Computed values

At the r²SCAN level, the recoil ejection of Cu from the surface of clean Cu(100) (kick 25° from the outward normal at a random open azimuth to the outermost Cu, which has 8 Cu–Cu bonds to the surface, 1.01 nm² cell at 0 K) shows an average Cu-Cu bond length to the surface before the kick of 2.50 Å, a net Bader charge of the kicked copper atom prior to recoil of -0.02 e and an average Bader charge on the bonded Cu neighbours prior to recoil of 0.00 e.